| Crystal | Symmetry | Method | Result | experiment |
|---|---|---|---|---|
| triclinic Na2Li4Br3Cl3 | P1, #1 | r²SCAN, for one domain at 0 K | magnitude of the longitudinal piezoelectric coefficient d_33 along c 61.9 pC/N | - |
| trigonal Si3P2 | P3m1, #156 | r²SCAN, averaged at 300 K | average effective mass of holes 0.47 m₀ | - |
| trigonal CdSb2S3Br2 | P-3m1, #164 | HSE06 hybrid DFT | computed min. direct gap 1.23 eV | - |
| Li2MgAl | F-43m | r2SCAN meta-GGA | line resistivity at 8 nm linewidth and 300 K (square cross-section, r2SCAN) 21.3 micro-ohm cm | - |
| rhombohedral MgTi2O3 | R-3m, #166 | r2SCAN meta-GGA | density 4.94 g/cm³; energy above the convex hull of competing phases 77 meV/atom; cohesive energy per atom 6.05 eV/atom | - |
| tetragonal Ac2ZnO4 | I4/mmm, #139 | r2SCAN meta-GGA | energy separation to the next band at the valence band maximum 2.04 eV; minimum interband spacing to the next-higher band over near-edge electron states 1.43 eV; smallest energy separation to the next band among states near the valence band maximum 1.60 eV | - |
| rhombohedral SrScN2 | R-3m, #166 | r2SCAN meta-GGA | ΔH_f -1.08 eV/atom | - |
| monoclinic MoO2 | P21/c | r2SCAN meta-GGA | ΔH_f -2.11 eV/atom | formation enthalpy = -588.9 kJ/mol (298 K) |